Simulation summary

GGA-PBEsol predicts that the iridium aluminum oxide IrAlO₄ in I4₁md, tetragonal has a lowest optical-branch frequency at the BZ center (negative for an imaginary mode) of 179.8 cm-1.
GGA-PBEsol gives the vanadium gallium oxide V₃GaO₈ in Cm, monoclinic (-3.6% axial strain along [010] at fixed cross-section) a lowest optical-branch frequency at the BZ center (negative for an imaginary mode) of 136.3 cm-1.
GGA-PBEsol predicts that HfSiS₄ in I4₁/amd, tetragonal has a lowest optical-branch frequency at the BZ center (negative for an imaginary mode) of -53.27 cm-1, an average high-frequency dielectric constant of 8.805, a n_avg (long-wavelength limit, mean over directions) of 2.967 and an optical anisotropy Δn (n_e − n_o) of 0.272.
HSE gives Cd5Hg2S6Se in Imm2 (+2% uniaxial strain along [100], other dimensions held) a lowest optical-branch frequency at the BZ center (negative for an imaginary mode) of 25.40 cm-1.